Computed values

Task: estimate the PBEsol result for GaAlPSb (space group Pmm2) (-3.6% uniaxial strain along [010]).
Answer: distance from antimony to the furthest atom in its first coordination sphere 2.608 Å and mean lateral strain ε_lat 0.898 %